DFT results

A surface Ru atom (bonded to O and 9 Ru, and to Cl of the adsorbate; 1.1 Å below the adsorbate-free surface's top heavy atom; one of 2 alike) beside intact adsorbed MoCl5 on Ru(0001)-(2×2) with 0.25 ML of O in hcp sites (θ = 0.99 nm⁻²) was studied in r2SCAN+rVV10 (remark: at best metastable, as a reacted form is lower), where its bond length d(Ru-O) equals 2.03 Å, its d$_{min}$(Ru–Ru) equals 2.58 Å, its longest Ru–Ru bond length equals 2.85 Å and its ruthenium–chlorine bond distance to the adsorbate equals 2.44 Å.